Simulation summary

Within PBE+D3(BJ), a two-dimensional structure of monoclinic NiPS2Se (#5) (1 ML) is found to have a magnetic moment of 0.4 μB/atom.

The (010) surface of CrFeTe2 (Imm2) (5.7 Å film) was studied in PBE, where its magnetic moment equals 1.7 μB/atom.

Within PBEsol, monoclinic CoNiO4 (#10) is found to have a magnetic moment of 0.2 μB/atom.

rhombohedral Bi2MnTe4 (#166) was studied in r²SCAN+rVV10, where its magnetic moment equals 0.7 μB/atom.

The (100) facet of manganese aluminum boride MAB phase (10.1 Å thick layer) was studied in PBE, where its magnetic moment equals 0.5 μB/atom.

Within PBEsol, tetragonal lithium iron(III) oxide (LiFeO2) (#141) is found to have a magnetic moment of 0.7 μB/atom.

The (100) facet of tetragonal Al2Au2Pr (#129) (4.4 Å thick layer) was studied in PBEsol, where its magnetic moment equals 0.5 μB/atom.

The (001) surface of CoFe (P2/c) (3.4 Å film) was studied in PBEsol, where its magnetic moment equals 2.3 μB/atom.

The (010) surface of PtNiCu2 (Cm) (5.3 Å film) was studied in BLYP, where its magnetic moment equals 0.2 μB/atom.

Within PBEsol, gaspéite (nickel carbonate) (remark: not the ground state) is found to have a magnetic moment of 0.4 μB/atom.

The (010) facet of orthorhombic Co2Fe2NiPt (#38) (3.6 Å thick layer) was studied in PBEsol, where its magnetic moment equals 1.7 μB/atom.

Within PBE, the (110) surface of B2 FeRh (Pm-3m) (10.6 Å film) is found to have a magnetic moment of 2.1 μB/atom.